{"compound": "Li3Ag", "space_group": "#194", "system": "(0001) slab, 7.0 Å thick film", "method": "RPBE", "D(E) averaged from about 0.2 eV below to about 0.2 eV above E_F [states/eV per atom]": 0.522}
{"compound": "RuNi", "space_group": "P4/mmm", "system": "(101) surface, 4.2 Å film", "method": "PBEsol", "D(E) averaged from about 0.2 eV below to about 0.2 eV above E_F [states/eV per atom]": 1.453}
{"compound": "CdMnSSe", "space_group": "#160", "system": "(11-20) slab, 5.7 Å thick film", "method": "LDA", "remark": "not the ground state", "D(E) averaged from about 0.2 eV below to about 0.2 eV above E_F [states/eV per atom]": 0.349, "spin polarization ratio near the Fermi energy [%]": -2.91, "largest local magnetic moment (spin contribution) [μB]": 4.552}
{"compound": "4H-Au", "system": "(0001) slab, 12.0 Å thick film", "method": "PBEsol+SOC", "D(E) averaged from about 0.2 eV below to about 0.2 eV above E_F [states/eV per atom]": 0.333}